DFT results

DFT (r2SCAN) run on Sc6PS5 (C2/m, No. 12) finished: 450 nm reflectance = 6 %, 550 nm reflectance = 38 %, 633 nm reflectance = 64 %, 650 nm reflectance = 68 %
DFT (r2SCAN) run on YPd3Si (P4mm, No. 99) finished: 450 nm reflectance = 50 %, 550 nm reflectance = 55 %, 633 nm reflectance = 59 %, 650 nm reflectance = 62 %
DFT (r2SCAN) run on Ni2Au3Zn4 (C2/m, No. 12) finished: 450 nm reflectance = 56 %, 550 nm reflectance = 56 %, 633 nm reflectance = 62 %, 650 nm reflectance = 63 %
DFT (r2SCAN) run on Ta3NbGa2C2 (P3m1, No. 156) finished: 450 nm reflectance = 48 %, 550 nm reflectance = 46 %, 633 nm reflectance = 47 %, 650 nm reflectance = 48 %